| formula | space group | case | observed | theory | remark | net magnetic moment μ [μB per atom] |
|---|---|---|---|---|---|---|
| Mo3InO9 | P6mm | +1.2% uniaxial strain along [0001] | - | vdW-DF-cx | - | 0.04 |
| double perovskite Ba$_{2}$CuOsO$_{6}$ | - | - | - | r²SCAN | - | 0.15 |
| Co-Rh-Au compound CoRh$_{6}$Au | P4/mmm, #123 | - | - | GGA-PBEsol | not the ground state | 0.00 |
| manganese tin germanide MnSnGe | I4mm, #107 | udud magnetic order | - | LDA | - | 0.00 |
| VNb$_{2}$S$_{3}$Se$_{3}$ | P3m1, #156 | - | - | LDA | - | 0.09 |
| magnesium nickel oxide MgNi$_{2}$O$_{4}$ | I4$_{1}$/a, #88 | (110)-layered antiferromagnetic order | - | LDA | - | 0.00 |
| TaW3Co8 | P-4m2 | - | - | optB86b-vdW | - | 0.15 |
| Fe-Pt-Zn compound FePt$_{2}$Zn | P4/mmm, #123 | - | - | r²SCAN | - | 0.96 |
| molybdenum tribromide | Pm$\bar{3}$m, #221 | - | - | SCAN | not the ground state; doubtful: the result may owe much to the strain of another method's geometry | 0.75 |
| rubidium titanium vanadium fluoride Rb$_{4}$TiVF$_{10}$ | C2/m, #12 | - | - | HSE | - | 0.19 |
| diiron nitride | P$\bar{3}$m1, #164 | - | Fe2N (ζ, Pbcn): saturation moment per atom = 0.033 μB | WC | - | 1.09 |
| Co-Pd-Pt compound Co$_{4}$Pd$_{3}$Pt$_{2}$ | C2/m, #12 | with the lattice vectors of Co$_{4}$Pd$_{3}$Ni$_{2}$ | - | GGA-PBEsol | - | 0.97 |